{"compound": "Sr2RhPtSi2 (strontium rhodium platinum silicide)", "space_group": "P-4m2", "system": "constrained to the Sr2RhCoSi2 lattice", "method": "r²SCAN", "average distance from each atom to its closest neighbor [Å]": 2.664, "average distance from the Pt site to its 4 nearest neighbors [Å]": 2.406}
{"compound": "Al3NAs2", "space_group": "P-3m1", "method": "r²SCAN", "cell volume per atom [Å³ per atom]": 14.6}
{"compound": "Ru2CoNiSi4 (ruthenium cobalt nickel silicide)", "space_group": "Cmmm", "system": "ε_biax = +1.5% in the (010) plane, all other strains zero", "method": "r²SCAN", "E_strained − E_unstrained [meV/atom]": 8.060, "average of the two in-plane principal stresses (tension taken as positive) [GPa]": 7.275}
{"compound": "intermetallic Ta3AgAu", "space_group": "Fmm2", "system": "I4mm ordered phase", "method": "TM", "calculated band gap [eV]": 0.00}